Calculated properties

In experiments on Cs2LiYBr6 (Fm-3m), the band gap is 5.7 eV. DD-r2SCANH with spin-orbit coupling gives elpasolite CLYB a computed band gap of 6.7 eV.

DFT-r2SCAN predicts that Mn$_3$Sb$_2$ in P4$_2$/nmc has a formation energy of -0.1 eV/atom.